Task: estimate the optB86b-vdW on r²SCAN geometries result for Zr migration by the vacancy mechanism in Nb4N3 [I4/mmm] (on Nb's site, paired with a vacancy of Nb) (remark: not checked against measurements; activation energies built on it missed their lab check).
Answer: migration barrier within the (001) plane 3.86 eV, Em (3D), upper bound 4.43 eV and highest saddle-point energy for solute jumps, relative to the most stable solute–vacancy pair 2.87 eV

Q: What does r²SCAN give for an O atom (bonded to 2 In and 1 Ga; 3.08 Å from the defect) at an O vacancy (charge 0; the missing O was bonded to 1 In and 2 Ga; nearest metals In at 1.5 Å, Ga at 1.9 Å, In at 3.2 Å, Ga at 3.2 Å and Ga at 3.4 Å) in a-InGaO (In:Ga = 2:1) (remark: such values missed their lab check; a learned potential made the glass; includes a lasting rearrangement of the glass)?
A: The ¹⁷O C_Q is 4.62 MHz and the asymmetry ηQ of the quadrupole coupling tensor is 0.63.

Q: What does LAK on r²SCAN geometries give for MgZnO₂ (Pmc2₁) containing 6.6×10²⁰ cm⁻³ In dopants on Mg sites (In occupancy of 3.12% of the Mg sites) (neutral dopants arranged periodically in an ordered alloy, fixed undoped r2SCAN cell, without spin-orbit interaction) (remark: not checked against measurements)?
A: The rms electron–defect scattering matrix element of the dopant multiplied by supercell volume Ω, for q = 0.56 Å⁻¹ at 0.78 eV from the conduction band edge is 260 eV Å³.

Task: estimate the r²SCAN on r²SCAN+rVV10 geometries result for a surface Hf atom (bonded to 6 O, and to N of the adsorbate; 0.8 Å below the adsorbate-free surface's top heavy atom; one of 2 alike) beside intact adsorbed Zr(NMe2)4 on bare monoclinic HfO2(-111) (coverage 0.76 per nm²).
Answer: ground-state q_Bader(Hf) 2.62 e, Hf Bader charge (core-hole state, incl. hole charge) 2.74 e and spread of initial-state Hf 4f7/2 binding-energy shifts over like sites (maximum minus minimum) 0.15 eV

Q: What does G0W0@ωB97X-D3(BJ)//ωB97X-D3(BJ) give for gaseous YCl3(NCMe) (name: (acetonitrile)trichloroyttrium) (remark: not checked against measurements)?
A: The IE of occupied level 1, numbered from the top with degenerate levels merged is 10.8 eV, the IE of occupied level 2, numbered from the top with degenerate levels merged is 11.1 eV, the IE of occupied level 3, numbered from the top with degenerate levels merged is 11.6 eV, the IE of occupied level 4, numbered from the top with degenerate levels merged is 12.0 eV, the IE of occupied level 5, numbered from the top with degenerate levels merged is 14.8 eV and the IE of occupied level 6, numbered from the top with degenerate levels merged is 16.7 eV.

Task: estimate the DD-PBE0 on HSE06 geometries result for a substitutional vanadium impurity at the aluminum site in AlN (charge -1, spin 3/2, about C1 symmetry, nucleus: Al with 4 N at 1.84 to 1.91 Å, 3.14 Å from the atom with the most spin).
Answer: ²⁷Al nuclear quadrupole coupling constant (NQCC) -4.79 MHz and integrated spin magnetization in the atom's Voronoi volume 0.011 electrons

Q: What does rev-vdW-DF2//r²SCAN+rVV10 give for the ligand transfer F* + Si(CH3)3(NMe2) → NMe2* + SiF(CH3)3, which hands NMe2 to a top Hf atom (originally bonded to 6 F) on non-crystalline HfF₄ (1.39 nm^2 surface supercell) (remark: not checked against measurements; one site of one small amorphous model)?
A: The E_ads before reaction (negative = bound) is -1.38 eV, the energy change of reaction, separated reactants to products after desorption is -0.19 eV, the energy change from the separated reactants to the products as adsorbed, desorption not included is -0.79 eV and the desorption energy of the volatile product is 0.60 eV.

Task: estimate the r²SCAN result for the 11 non-hydroxyl O atoms (those within 4 Å of the defect) at interstitial H (charge +1; as a hydroxyl; nearest metals Zn at 2.2 Å, In at 2.5 Å, In at 2.7 Å, Zn at 2.8 Å and Zn at 2.9 Å) in amorphous In-Zn oxide (In:Zn = 1:2) (remark: not checked against measurements; a learned potential made the glass; without the cell's charged background, about 0.2 eV higher per unit of positive charge).
Answer: average initial-state O 1s core-level binding energy shift relative to the same atoms in the defect-free structure 0.01 eV

Q: What does r²SCAN-D4/SMD//B3LYP-D4 give for Ge-Ge bond cleavage in Ge(GeH₃)(OH)₂-GeH₃ (a cluster model of germanium) by HF₂⁻ in aqueous solution (without additional explicit water molecules, etchant 1 mol L⁻¹, associative route) (remark: this method missed its lab check; the change with temperature is unreliable; with so few waters the barrier may be far off; ωB97M-V's barriers for Ge and SiGe are far above those from measured etch rates)?
A: The log10(k_Eyring/s⁻¹) per bond at 80 °C with 1 mol/L etchant is -2.0.

Q: What does r²SCAN on r²SCAN+rVV10 geometries give for a surface Cl atom (bonded to Si of the adsorbate; 0.1 Å below the adsorbate-free surface's top heavy atom) beside reacted SiCl2 (turned into Cl3Si (with Cl from the slab, on Si)) on chlorine-passivated Si(100)-2×1 surface with a single Cl on every dimer atom (surface coverage 0.85 nm⁻²) (remark: other products may be lower)?
A: The ground-state q_Bader(Cl) is -0.74 e and the Cl Bader charge (core-hole state, incl. hole charge) is -0.03 e.

Task: estimate the r²SCAN+rVV10 result for Sc-doped polar orthorhombic ZrO₂ (Pca2₁) with Sc on 12.5% of cation sites and charge-compensating vacancies on 3.12% of O sites (biaxially strained (-2%) (001) film, single Zr₂₈Sc₄O₆₂ SQS, coherent polarization reversal through the tetragonal structure) (remark: not checked against measurements; the polar phase is strongly distorted).
Answer: energy difference between the reversed and initial states at fixed dopant positions 7.6 meV per formula unit and c-axis spontaneous polarization, half the polarization change on switching 38.2 μC/cm²

Task: estimate the harmonic transition-state theory on RPBE//rev-vdW-DF2 result for the reaction Ru(EtCp)2* + H* → Ru(EtCp)* + EtCpH* on Ru(10-15) precovered with 11.8 H per nm² (1.69 nm² cell, EtCpH: 1-ethylcyclopentadiene) (remark: an adsorbate's ring lies on the surface, and has nearly left its metal; an adsorbed state may be short-lived; the barrier may be too low, as DFT didn't follow the whole path; DFT didn't follow the whole path; may be too fast, as any rise to the separated fragments isn't counted).
Answer: log10 of the forward rate constant in site⁻¹ s⁻¹ at 200 °C and unit coverages 1.7, log10 of the forward rate constant in site⁻¹ s⁻¹ at 300 °C and unit coverages 3.7 and log10 of the forward rate constant in site⁻¹ s⁻¹ at 400 °C and unit coverages 5.2

Q: What does r²SCAN give for an O atom (bonded to 2 In, 1 Ga and 1 Zn; 2.52 Å from the defect) at interstitial H (charge -1; as H on metal; nearest metals In at 1.9 Å, In at 2.2 Å, Ga at 2.9 Å, Zn at 2.9 Å and In at 3.1 Å) in a-InGaZnO (In:Ga:Zn = 10:1:1) (remark: not checked against measurements; a learned potential made the glass; usually not the lowest form at this charge; without the cell's charged background, about 0.2 eV higher per unit of positive charge; with the core hole its sign may differ)?
A: The initial-state ΔBE(O 1s) vs. the O mean in the defect-free film is 0.38 eV and the initial-state oxygen 1s core-electron binding energy minus that of the same atom without the defect is -0.17 eV.

Q: What does r²SCAN+rVV10 give for the reaction C2H4(g) → C2H4* (addition to dangling bonds; one C atom bonds to each site) at the two atoms of one dimer (bare C and bare C) on otherwise H-covered diamond(001)-2×1 (periodic surface cell, 1.01 nm²) (remark: not checked against measurements)?
A: The E_ads before reaction (negative = bound) is -0.21 eV and the energy of the product relative to the separated reactants is -3.18 eV.

Task: estimate the PBEsol on r²SCAN geometries result for Ta-site Bi in amorphous Ir₄₅Ta₅₅ (arithmetic mean over sites) (remark: not checked against measurements; a learned potential made the glass; only 2 sites gave a value).
Answer: E_sub with μ_Bi and μ_Ta set to the bulk elements 2.41 eV

Q: What does HSE06 ΔSCF give for a Si atom (bonded to 1 H at 1.44 Å and 3 O at 1.60 to 1.64 Å; bonded to the added H; 3.0 Å into the amorphous SiO2 from the interface) at interstitial H (charge -1; 2.5 Å into the amorphous SiO2 from the interface) in a stack of amorphous ZrO2 on amorphous SiO2 (remark: atoms' shifts narrowly missed their lab check; one small model of the interface; the frozen core made Si's shifts 12% too large in test molecules; not converged with the cell's size)?
A: The Si 2p binding energy shift with respect to the same atom without the defect is -0.92 eV.

Task: estimate the ωB97M-V/SMD//B3LYP-D4 result for the aqueous cleavage of the Si-N bond of SiF3-NHSiF3 (a cluster model of silicon nitride) by HF with H3O⁺ (3 further explicit waters, etchant at 1 mol/L, its parts already together, associative path) (remark: this method missed its lab check; in ωB97M-V/SMD it lies below a neighboring minimum, so is no barrier from that side).
Answer: Gibbs energy of activation for TS1 measured from the separated reactants (Si-F formation and H transfer, 25 °C) 27.2 kJ/mol

Task: estimate the r²SCAN result for an O atom (bonded to 2 In and 1 Ga; 2.98 Å from the defect) at an O vacancy holding two H (charge +2; as one H on metal and a hydroxyl; the missing O was bonded to 1 In, 1 Ga and 1 Zn; nearest metals Ga at 2.0 Å, In at 2.2 Å, Zn at 2.2 Å, Ga at 3.2 Å and Ga at 3.8 Å) in a-InGaZnO (In:Ga:Zn = 1:4:1) (remark: not checked against measurements; a learned potential made the glass; without the cell's charged background, about 0.2 eV higher per unit of positive charge; with the core hole its sign may differ).
Answer: initial-state ΔBE(O 1s) vs. the O mean in the defect-free film 0.03 eV and initial-state oxygen 1s core-electron binding energy minus that of the same atom without the defect -0.17 eV

Q: What does HSE06 on r²SCAN geometries give for an O atom (bonded to 2 In and 1 Zn; 3.03 Å from the defect) at interstitial H (charge -1; as H on metal; nearest metals Zn at 1.6 Å, Zn at 2.4 Å, In at 2.7 Å, In at 3.3 Å and In at 3.4 Å) in amorphous In-Zn oxide (In:Zn = 2:1) (remark: such values missed their lab check; a learned potential made the glass; usually not the lowest form at this charge)?
A: The ¹⁷O C_Q is 5.32 MHz.

Task: estimate the HSE06 result for a Fe_B center in cubic BAs [F-43m, No. 216] (ground-state configuration in each charge state) (remark: not checked against measurements).
Answer: shift of the defect formation energy on -1.5% hydrostatic volume change, q = -1, Fermi level pinned at the valence band maximum 211 meV, shift of the defect formation energy on +1.5% hydrostatic volume change, q = -1, Fermi level pinned at the valence band maximum -207 meV, formation energy shift for q = -1 at EF = EV under -2% in-plane biaxial strain on (001), energetically preferred orientation 259 meV, formation energy shift for q = -1 at EF = EV under +2% in-plane biaxial strain on (001), energetically preferred orientation -656 meV, ΔE_form (-1% strain, uniaxial stress ∥ [110], q = -1, EF at VBM, most stable orientation) 20 meV and ΔE_form (+1% strain, uniaxial stress ∥ [110], q = -1, EF at VBM, most stable orientation) -160 meV

Q: What does r²SCAN+rVV10 give for the band of the O-H stretch of hydrogen-bonded OH bonded to Hf and two La (one mode per cell) at the reacting site after the step O-HfCl3* + H2O → O-HfCl2(OH)* + HCl (earlier: HfCl4 binds at O-H and loses Cl as HCl) on hydroxylated h-La₂O₃(0001) (10.0 OH nm⁻²) (supercell cross-section 1.2 nm²) (remark: such values missed their lab check in r2SCAN+rVV10; one of several forms of this termination; the product may have lower forms)?
A: The harmonic frequency is 3570 1/cm and the harmonic frequency with H replaced by D is 2598 1/cm.

Q: What does transition-state theory on PBEsol with r²SCAN+rVV10's prefactor give for the isolated Zr adatom on Ag(111) at an A step (square microfacet) (remark: the same calculation in r2SCAN+rVV10 missed its lab check on barriers; the adatom is metastable, as it's lower once it enters or rearranges the surface; functionals disagree on its spin)?
A: The per-path rate constant for interlayer hopping down the step at 25 °C is 0.00032 s⁻¹, the per-path rate constant for interlayer hopping down the step at 100 °C is 0.47 s⁻¹, the per-path rate constant for interlayer hopping down the step at 250 °C is 1900 s⁻¹ and the per-path rate constant for interlayer hopping down the step at 400 °C is 190000 s⁻¹.

Task: estimate the r²SCAN ΔSCF result for the metal atom (of those within 4 Å) whose 1s level changes most at an O vacancy (charge +2) in a-GaZnO (Ga:Zn = 1:1) (remark: not checked against measurements; a learned potential made the glass; without the cell's charged background, about 0.2 eV higher per unit of positive charge; most sites include a lasting rearrangement of the glass).
Answer: Zn 2p binding energy minus its mean value in the defect-free film (averaged over 27 Zn sites) 0.50 eV, Zn 2p binding energy minus its mean value in the defect-free film (minimum over 27 Zn sites) -0.59 eV, highest Zn 2p core-level shift among 27 Zn sites, relative to the mean Zn 2p binding energy of the defect-free film 1.33 eV, mean Zn 2p core-level binding-energy shift over the 7 sites bonded to 3 O (relative to the Zn mean in the defect-free film) 0.87 eV and mean Zn 2p core-level binding-energy shift over the 20 sites bonded to 4 O (relative to the Zn mean in the defect-free film) 0.37 eV

Q: What does ωB97M-V with measured sublimation enthalpies give for the reaction Ni(EtCp)2(g) + 28 H2O(g) → Ni(s) + 14 CO2(g) + 37 H2(g) (remark: this method missed its lab check)?
A: The change in enthalpy on reaction, ΔH, at 298 K is 11.65 eV.